[r²SCAN+rVV10 shifted to the HSE06 gap] Rb₂GeBr₂F₄ (I4/mmm, #139): static refractive index n(0) = 1.56, electronic contribution to the dielectric constant = 2.43, real refractive index (589 nm) = 1.58, Δn(λ → ∞) = 0.101, optical birefringence at 589 nm = 0.113, Abbe number (ν_d) = 47